We ran r²SCAN on SrBi2SnO6 [R3] and found that its effective mass of electrons is 1.27 m0.
When HgMg2SeTe2 [C222, #21] is calculated with BLYP, the effective mass of electrons is 0.08 m0.
When CuFeBr2I2 [P1, #1] is calculated with r²SCAN+rVV10, the effective mass of electrons is 4.60 m0.
When chalcopyrite cadmium silicon phosphide (+1.5% (001) biaxial strain, out-of-plane dimension fixed) is calculated with PBEsol, the effective mass of electrons is 0.35 m0.
We ran r²SCAN on MgSbTe2Br [C2/m, #12] (remark: doubtful) and found that its effective mass of electrons is 0.27 m0.
We ran r²SCAN+rVV10 on C16H28N2O2Hg [C2] and found that its effective mass of electrons is 4.88 m0.
When C12H4F4Cl2Se2 [P-1, #2] (uniaxially strained by -1.5% along [010], zero transverse strain) is calculated with r²SCAN+D3(BJ) (remark: doubtful), the effective mass of electrons is 4.36 m0.
When PtSeO4 [Cmcm, #63] (under 7.5 GPa pressure) is calculated with r²SCAN, the effective mass of electrons is 0.53 m0.
When BeHg3S4 [P-43m] (at 1 GPa) is calculated with HSE06, the effective mass of electrons is 0.15 m0.
When SnCl3Br [Pmn21] is calculated with LDA, the effective mass of electrons is 0.90 m0.
We ran LMBJ on ordered InHf0.5Zr0.5F5 [Cm, #8] (remark: doubtful) and found that its effective mass of electrons is 8.06 m0.
We ran PBEsol on Ca2SnO4 [Pbam] and found that its effective mass of electrons is 0.37 m0.